DFT (r2SCAN) predicts that PdPt5Ge3 [Amm2] has an average nearest-neighbor distance around Pd (CN = 10) of 2.813 angstrom.

DFT (r2SCAN) gives NiPd5In2Sn4 [Immm] an average nearest-neighbor distance around Pd (CN = 10) of 2.778 angstrom.